First-principles data

With LC-ωPBE-D3(BJ)/SMD//B3LYP-D4, we obtain for the breaking of the Sc-N bond in a cluster model of ScN, ScCl2(H2O)-NHSc(OH)2(H2O), on reaction with OH⁻ in the aqueous phase (3 more waters included explicitly, 1 mol dm⁻³ etchant, proceeds by hydrolysis) (remark: this method missed its lab check; the metal has fewer neighbors than in many solids, so may react far more easily than its film; the metal may hold too few waters; ωB97M-V's barriers on metals are below measured ones; forms with a further bridge, which can be much lower, were left out) a free energy of activation ΔG_act (25 °C, max. rise from reactants or any prior minimum) of 54.3 kJ/mol and a log₁₀(k_TST/s⁻¹) per bond (25 °C, [etchant] = 1 M) of 3.3.